DFT results

With r²SCAN, we obtain for Cu4SiGeTe6 in Cm (-2.4% biaxial strain in the (100) plane, other dimensions held) a mean distance to the nearest neighbour of 2.511 Å, a shortest distance from Ge to its first shell of neighbours of 2.566 Å and a longest distance from Ge to its first shell of neighbours of 2.713 Å.
Calculations on rhombohedral Co4Ir3 in R3m, no. 160 (under uniaxial strain of +2% in the [1-100] direction, other dimensions fixed) with GGA-PBEsol yield a mean distance to the nearest neighbour of 2.515 Å, a shortest distance from Co to its first shell of neighbours of 2.441 Å and a longest distance from Co to its first shell of neighbours of 2.661 Å.
Calculations on orthorhombic MoZrSi in Pnma, no. 62 ((001) biaxial strain, ε∥ = +1.5%, ε⊥ = 0) with r²SCAN yield a mean distance to the nearest neighbour of 2.626 Å, a shortest distance from Zr to its first shell of neighbours of 2.789 Å and a longest distance from Zr to its first shell of neighbours of 3.112 Å.
With r²SCAN, we obtain for In2Pt in I4/mcm (on the lattice of In2Cu) a mean distance to the nearest neighbour of 2.783 Å and a mean distance from the Pt site to its 10 nearest neighbours of 2.802 Å.
With HSE, we obtain for Ca2ScTaO6 in Fm-3m (on the lattice of Ca2ScBiO6) a mean distance to the nearest neighbour of 2.174 Å and a mean distance from the Ta site to its 6 nearest neighbours of 1.984 Å.
Calculations on rhombohedral AlFe4VSi2 in R3m, no. 160 (under uniaxial strain of -2.4% in the [0001] direction, other dimensions fixed) with r²SCAN yield a mean distance to the nearest neighbour of 2.315 Å, a shortest distance from Fe to its first shell of neighbours of 2.269 Å and a longest distance from Fe to its first shell of neighbours of 2.809 Å.
Calculations on monoclinic Pt2VMoS8 in P2, no. 3 (constrained to the MoVPt2Se8 lattice) with r²SCAN+rVV10 yield a mean distance to the nearest neighbour of 2.350 Å and a mean distance from the S site to its 3 nearest neighbours of 2.442 Å.
Calculations on monoclinic KC2N2I in C2/m, no. 12 (under uniaxial strain of +2% in the [010] direction, other dimensions fixed) with r²SCAN yield a mean distance to the nearest neighbour of 1.635 Å, a shortest distance from K to its first shell of neighbours of 2.854 Å and a longest distance from K to its first shell of neighbours of 2.933 Å.